Within DFT-PBEsol, Lu₃SnC (Pm-3m) is found to have an energy of formation of -0.71 eV per atom.
La₄O₄TeS (Cmmm) was studied in r²SCAN+rVV10, where its energy of formation equals -3.38 eV per atom.
Within DFT (LDA), InAl₄As₄Bi (R3m) is found to have an energy of formation of -0.28 eV per atom.
BeMg₄Se₃Te₂ (Imm2) was studied in DFT (LDA), where its energy of formation equals -0.93 eV per atom.
Within DFT-PBEsol, Ti₂ZnGa₅ (Cmmm) is found to have an energy of formation of -0.36 eV per atom.
Within DFT-HSE06, Sc₃SbS₃ (Cm) is found to have an energy of formation of -1.47 eV per atom.
InGaBP₃ (Imm2) was studied in DFT (LDA), where its energy of formation equals -0.09 eV per atom.
Within DFT-r2SCAN, BeZnSi2As4 (I-42m) is found to have an energy of formation of -0.27 eV per atom.
Within DFT-PBEsol, SrNb₂Si₂C (P4/mmm) is found to have an energy of formation of -0.46 eV per atom.
TiVC (P4/nmm) was studied in SOGGA, where its energy of formation equals -0.58 eV per atom.
Cs2AgTlCl4F2 (I4/mmm) was studied in SevenNet-l3i5+D3(BJ) (machine-learned potential), where its energy of formation equals -1.62 eV per atom.
Within PET-OMAD-S (machine-learned potential), Ga₃AlN₃As (Cm) is found to have an energy of formation of -0.50 eV per atom.